At the PBEsol level, a lithium magnesium nitride(110) slab in F-43m (7.0 Å thick) shows an E_vac − E_VBM of 3.93 eV.
At the PET-OMAD-S (machine-learned potential) level, CaPdZn2Ge in Imm2 shows a V/N of 18.0 Å³ per atom.
At the r²SCAN level, Zr4Zn3Al in P4/mmm shows an electronic DOS in a window of about ±0.4 eV centered on the Fermi energy of 0.669 states/eV per atom.
According to PET-MAD-S 1.6 (machine-learned potential), Rb2GeClBr3 in Immm has a formation energy per atom of -1.57 eV atom⁻¹.
According to HSE06, an AuCuSi(110) slab in F-43m (6.1 Å thick) has an electronic DOS in a window of about ±0.2 eV centered on the Fermi energy of 0.310 states/eV per atom.
According to HSE06, Vac_Ga^0 (site 3 of 3) in Ir6CoGa5 in Immm (pure-element reservoirs, 24-atom supercell) (remark: doubtful: it includes the strain energy of another functional's geometry) has a defect formation enthalpy ΔHf of 2.69 eV.
According to HSE06, a neutral La interstitial in SrLa2AlO in P4/mmm (30-atom cell, from the pure elements) (remark: doubtful: it includes the strain energy of another functional's geometry) has a defect formation enthalpy ΔHf of 3.33 eV.
At the HSE06 level, Vac_N^0 in Ti2NAs in P63/mmc (32-atom simulation cell) shows an electronic DOS in a window of about ±0.4 eV centered on the Fermi energy of 0.368 states/eV per atom.
According to HISS, a NaGeP(11-20) slab in P63mc (7.2 Å thick) has a computed band-gap energy of 1.27 eV.
According to PBEsol, a FeIr2Rh(110) slab in Pmm2 (8.7 Å thick) (remark: not the ground state) has a work function φ of 5.37 eV.
At the r²SCAN level, Nb_Ru^0 in NbRu2Fe in Fm-3m (32-atom simulation cell) shows an average displacement of first-nearest-neighbor atoms away from the defect site of 0.034 Å and a largest atomic shift in the host crystal of 0.063 Å.
According to HSE06, Zr substituting for Sc (site 3 of 4) in YSc4InN6 in P3m1 (1 in 12) has a ΔE_sub of 0.05 eV.
According to PBEsol, La substituting for Y in YMnCrSi2 in I-4m2 (1 in 5) has a ΔE_sub of 0.57 eV.
According to TASK, a MoCr(010) slab in Cmmm (10.7 Å thick) has an electronic DOS in a window of about ±0.2 eV centered on the Fermi energy of 0.813 states/eV per atom.
According to HSE06, Ge_B in AlBNP in P3m1 (substituted fraction x = 1/9) has a computed maximum gap around the Fermi energy of 1.942 eV and a computed energy of the lowest unoccupied state relative to the highest occupied state of 0.000 eV.
At the HSE06 level, a SrNiSi(001) slab in P213 (9.4 Å thick) shows an electronic DOS in a window of about ±0.2 eV centered on the Fermi energy of 0.465 states/eV per atom.
According to HISS, the (100) surface of Ti5Ge in Cmmm (3.9 Å film) has a work function φ of 3.75 eV.
At the r2SCAN+SOC level, a Mg2Au2Ag(101) slab in P4/mbm (11.9 Å thick) (remark: doubtful: it includes the strain energy of another functional's geometry) shows an E_surf of 0.99 J/m².
At the LDA level, SrAuAg in P-6m2 shows an elastic stiffness constant C13 of 40.85 GPa, an elastic stiffness constant C33 of 50.97 GPa, an elastic stiffness constant C44 of 28.02 GPa, an isotropic Poisson ratio (VRH) of 0.325, a longitudinal wave velocity of the polycrystalline aggregate of 3.158 km/s and a vt (polycrystal) of 1.608 km/s.
According to PBEsol, Ge_N in cadmium carbodiimide in R-3m (substituted fraction x = 1/16) has a computed maximum gap around the Fermi energy of 1.030 eV and a computed energy of the lowest unoccupied state relative to the highest occupied state of 0.000 eV.
According to r²SCAN, Ag4In4TeSe7 in P1 has a formation energy per atom of -0.47 eV atom⁻¹.
According to PBEsol, a LiNi2Si(110) slab in Fm-3m (7.7 Å thick) has an electronic DOS in a window of about ±0.2 eV centered on the Fermi energy of 0.440 states/eV per atom.
According to PBEsol, Hg_In (10-fold site) in Zn2In3 in P63/mmc (substituted fraction x = 1/18) (remark: doubtful) has a ΔE_sub of 0.03 eV.
At the r²SCAN level, a Rh8Cu(110) slab in I4/mmm (5.6 Å thick) shows an E_surf of 2.44 J/m².
At the r²SCAN level, C_N (site 3 of 4) in Sc5Al3N8 in R-3m (4.17% C doping) (remark: doubtful: the moment doesn't fit the electron count, so bands are partly filled on this k-mesh) shows a total spin moment per cell of 0.625 μB and a largest local magnetic moment (spin contribution) of 0.274 μB.
At the SG4 level, In_Pd in YPdAl5 in P4/mmm (substituted fraction x = 1/4) shows a ΔE_sub of 3.95 eV.
At the r²SCAN level, an In3B2PAs4(100) slab in Imm2 (5.7 Å thick) shows an electronic DOS in a window of about ±0.2 eV centered on the Fermi energy of 0.148 states/eV per atom.
According to rev-vdW-DF2, AgCuZnGeTe4 in I-4 (remark: doubtful: it includes the strain energy of another functional's geometry) has a formation energy per atom of -0.18 eV atom⁻¹.
At the evGW0@r2SCAN level, Te_Se^0 (site 3 of 3) in Mg2Zn3Se3Te2 in Cm (30-atom simulation cell) shows a computed maximum gap around the Fermi energy of 2.882 eV and a computed energy of the lowest unoccupied state relative to the highest occupied state of 2.882 eV.
At the HSE06 level, Vac_Te^0 in Cd7Se5Te2 in I-4m2 (28-atom simulation cell) shows a computed maximum gap around the Fermi energy of 1.198 eV and a computed energy of the lowest unoccupied state relative to the highest occupied state of 1.198 eV.
At the optB88-vdW level, Mo3TeSSe4 in Cm (remark: doubtful: it includes the strain energy of another functional's geometry) shows a mixing enthalpy with respect to Cm Mo3S2Se4 and Cm Mo3Te2Se4 of -1.190 meV/atom.
At the HSE06 level, O_N in Ba3CrN3 in P63/m (substituted fraction x = 1/12) shows an electronic DOS in a window of about ±0.4 eV centered on the Fermi energy of 0.073 states/eV per atom, a DOS spin polarization near EF of -1.10 %, a total spin moment per cell of 1.002 μB and a largest local magnetic moment (spin contribution) of 0.888 μB.